Formula	Space group	System	Method	Remark	Result
3R-WSe2	R3m	-0.5% biaxial strain in the (0001) plane	optB88-vdW	-	E_strained − E_unstrained 0.712 meV atom⁻¹; average of the two in-plane principal stresses (tension taken as positive) -1.089 GPa
RhAgCaH6	F-43m	-0.75% uniaxial strain along [001]	DFT-LDA	-	E_strained − E_unstrained 0.128 meV atom⁻¹; σ (uniaxial, tension positive) -0.614 GPa
Ba3Sr3As2PBr3	Cm	+1.2% biaxial strain in the (010) plane	GGA-PBEsol	-	E_strained − E_unstrained 1.663 meV atom⁻¹; average of the two in-plane principal stresses (tension taken as positive) 0.640 GPa
Cs4FrHBr4	I4/m	-1.5% uniaxial strain along [100]	PET-MAD-S 1.6 (machine-learned potential)	-	E_strained − E_unstrained 0.321 meV atom⁻¹; σ (uniaxial, tension positive) -0.195 GPa
CuLuO2	R-3m	+2% biaxial strain in the (10-10) plane, other dimensions held	BLYP	-	E_strained − E_unstrained 10.64 meV atom⁻¹; average of the two in-plane principal stresses (tension taken as positive) 5.356 GPa
SnCa2O4	Pbam	+3% biaxial strain in the (001) plane	AM05	-	E_strained − E_unstrained 17.26 meV atom⁻¹; average of the two in-plane principal stresses (tension taken as positive) 6.665 GPa
Sn8AuAg	C222	-2% biaxial strain in the (100) plane	r²SCAN+SOC	doubtful	E_strained − E_unstrained 4.864 meV atom⁻¹
2H-WS2	P63/mmc	+1.12% shear strain between [11-20] and [0001]	BEEF-vdW	-	E_strained − E_unstrained 0.049 meV atom⁻¹; tangential stress 0.063 GPa